[r2SCAN+rVV10//rev-vdW-DF2] the reaction CH3CH* → CH2CH* + H* on Al/Rh-terminated RhAl(110) (remark: not checked against measurements): ΔE_rxn (species adsorbed separately) = -0.44 eV
[r2SCAN+rVV10] polar orthorhombic HfO2 (space group 29) with cation-site Mn at 3.12% and compensating O vacancies on 1.56% of the O sublattice, stress-free, one quasi-random Hf31MnO63 cell, single domain, axis 1 the long one and 3 along the polarization as counted from fluorite (remark: not checked against measurements): elastic stiffness constant C44 = 91 GPa, elastic stiffness constant C55 = 91 GPa, elastic stiffness constant C66 = 130 GPa
[r2SCAN ΔSCF] m-phase HfO2(001) contacted on both sides by Ti3AlC(001), added Al atom (bonded to 4 O at 1.77 to 1.82 Å; 2.8 Å into the monoclinic HfO2(001) from the electrode's outer plane) at Al on Hf's site (2.8 Å into the monoclinic HfO2(001) from the electrode's outer plane) in a stack (remark: atoms' shifts narrowly missed their lab check; one small model of the interface; the stack's own moments are left out; the frozen core made Al's shifts 12% off in test molecules): Al 2p core-level shift (CLS) referenced to the mean binding energy within the electrode in the absence of the defect = 3.23 eV
[RPBE//r2SCAN+rVV10] Mo(110) + 3.6 Cl nm⁻² (terrace), etch step *MoOCl + *Cl → MoOCl2(g) (the Mo is an adatom, and takes Cl from the terrace), 1.12 nm² cell (remark: not checked against measurements): reaction energy with the product kept adsorbed in its lowest-energy geometry found = 0.33 eV
[DD-PBE0] a-In-Ga-Zn-O (In:Ga:Zn = 2:1:3) containing an O_i defect, at a site where it rests at charge 0 as a peroxide ion, with O bonded to In at 2.16 Å, In at 2.25 Å, In at 2.29 Å, and O bonded to Zn at 2.07 Å, Zn at 2.10 Å (remark: a learned potential made the glass; not checked against measurements, and a related check on crystals missed; a single hole may be bound too weakly; one site in one model; a lower form of another sort isn't counted): (0/-) level's depth below the conduction band minimum = 0.64 eV, (0/-) level relative to the valence band maximum = 2.37 eV
[transition-state theory on rev-vdW-DF2//r2SCAN+rVV10] (101) surface of α-cristobalite SiO2 with a single-silanol density of 4.9 nm⁻², etch step (*O)SiF3 + H2O(g) → *OH + SiF3(OH)(g) (H2O breaking the last Si-O back bond), 1.63 nm² cell (remark: r2SCAN+rVV10 missed its lab check on barriers): log10 of the reaction rate per free site in s⁻¹ from the gas phase at 1 Torr and 25 °C = -9.5, log10 of the reaction rate per free site in s⁻¹ from the gas phase at 1 Torr and 250 °C = -5.0, log10 of the reaction rate per free site in s⁻¹ from the gas phase at 1 Torr and 600 °C = -2.4, log10 of the rate constant in s⁻¹ for reaction from the adsorbed state at 25 °C = -6.4, log10 of the rate constant in s⁻¹ for reaction from the adsorbed state at 250 °C = 1.4, log10 of the rate constant in s⁻¹ for reaction from the adsorbed state at 600 °C = 5.5
[PBE0-D3(BJ)//ωB97X-D3(BJ)] the gas-phase dissociative ionization e⁻ + ScCl2(NHMe) → ScCl(NHMe) + Cl⁺ + 2 e⁻ (remark: not checked against measurements): thermodynamic energy threshold E_thr at 0 K = 18.30 eV
[r2SCAN] Ga0.75Sc0.25N in the NaCl (B1) structure containing 2.08% yttrium on the metal sites, stress-free, one quasi-random Ga35Sc12YN48 cell (remark: the same calculation in r2SCAN+rVV10 missed its lab check): relative energy (wurtzite phase = 0) = 511.1 meV per formula unit